Calculated properties

compound; space group; functional; HSE06 Raman efficiency of the most intense line above 50 cm⁻¹ [10⁻⁹ per cm and steradian]; HSE06-calculated total Raman efficiency S_tot for shifts above 50 cm⁻¹ without LO lines [10⁻⁹ per cm and steradian]; area of the most intense Raman band as a percentage of the total spectral area (HSE06) [%]; highest zone-centre vibrational wavenumber from HSE06, excluding the LO shift [1/cm]
BeIn2S4; I-42m; HSE06; 967.6; 2816.1; 34; 547
BaSi(PO4)2; C2/m; HSE06; 28.6; 103.2; 28; 1233